Computed values

Formula; measured; Theory; Remark; Result
tetragonal ZnCN2(110)/tetragonal CuGaS2(101) heterostructure; -; r2SCAN+rVV10 with HSE06 band edges; -; "valence offset (film less substrate) -1.82 eV; conduction offset (film less substrate) 0.919 eV"
ZrNCl/phosphorene van der Waals heterostructure; -; r2SCAN+rVV10; -; "binding energy 14.2 meV/Å²; spacing 3.44 Å; interface dipole -0.103 eV"
cubic NiAl(110)/pyrite-type PdSb2(110) junction; -; r2SCAN+rVV10; -; "work of separation 1.87 J/m²; shortest distance across 2.42 Å; contact potential 0.169 eV"
cubic TlBr(110)/cubic BaSnO3(100) heterostructure, lattice match 3; -; r2SCAN+rVV10 with HSE06 band edges; -; "valence offset (film less substrate) 1.19 eV; conduction offset (film less substrate) 0.460 eV"
BaRu on amorphous Al2O3; -; r²SCAN; "a learned potential made the glass; this method failed a lab check: effective work function on HfO₂"; effective work function 3.31 eV
hexagonal Al5C3N(0001)/cubic Si(111) junction; -; r2SCAN+rVV10; -; shortest distance across 1.97 Å
orthorhombic perovskite BaTiO3(100)/cubic SrTiO3(110) heterostructure, lattice match 4; the interface of SrTiO3 with BaTiO3: valence band offset = 0 eV (in size); r2SCAN+rVV10 with HSE06 band edges; -; "valence offset (film less substrate) 0.203 eV; conduction offset (film less substrate) 0.383 eV"
rhombohedral Ga2O3(01-12)/orthorhombic perovskite YScO3(110) junction; -; r2SCAN+rVV10; -; "work of separation 2.11 J/m²; shortest distance across 1.86 Å; interface dipole 1.34 eV"
hexagonal NiAs(10-10)/orthorhombic YAlO3(110), lattice match 2; -; r2SCAN+rVV10 with HSE06 band edges; this method failed a lab check: a barrier's change between two metals on one substrate; "electron barrier 3.26 eV; hole barrier 4.09 eV"
CdBr2/phosphorene van der Waals heterostructure; -; HSE06 with r2SCAN's spin-orbit shift; -; "theoretical lower sheet's gap 1.55 eV; theoretical upper sheet's gap 4.38 eV"
R3m BaTiO3(11-20) on Fm-3m HfO2(110), fit 2; -; r2SCAN+rVV10 with HSE06 band edges; -; "valence offset (film less substrate) -0.477 eV; conduction offset (film less substrate) -2.24 eV"
hexagonal TaSi2(10-10)/cubic AlAs(110) junction; -; r2SCAN+rVV10; this method failed a lab check: work of separation; work of separation 1.70 J/m²
trigonal BaMg2Bi2(0001)/hexagonal BN(0001) heterostructure; -; r2SCAN+rVV10 with HSE06 band edges; -; "valence offset (film less substrate) 3.51 eV; conduction offset (film less substrate) -1.43 eV"
Fm-3m TiC(100) on Pm-3m PbTiO3(100); -; r2SCAN+rVV10; -; "shortest distance across 2.01 Å; interface dipole 0.318 eV"
NiAl(110) on tetragonal zirconia-type ZrO2(101); -; r2SCAN+rVV10; -; spacing 1.66 Å
body-centered cubic Ta(110)/orthorhombic GeSe(100), lattice match 2; -; r2SCAN+rVV10 with HSE06 band edges; this method failed a lab check: a barrier's change between two metals on one substrate; "electron barrier 0.0531 eV; hole barrier 1.28 eV"